With rVV10, we obtain for Zr substituting for vanadium in TiVCl₆ in C2/m (site fraction 1/4) a total magnetization of the cell of 1 μ_B and a maximum local spin moment of 2.114 μ_B.

Calculations on a (100)-oriented HfPt₂Cu surface in Pmmn (9.1 Å thick) with r²SCAN yield a mean density of states in a window of roughly ±0.2 eV centred on EF of 0.350 states/eV per atom.

Calculations on the (100) surface of HgZn4S3Se2 in Imm2 (5.9 Å film) with HSE06 yield an electron affinity χ of 3.7 eV.

With PBEsol, we obtain for Ba2Ag2Sn in C2/c (remark: without LO-TO splitting) a top zone-centre optical mode of 123 cm⁻¹.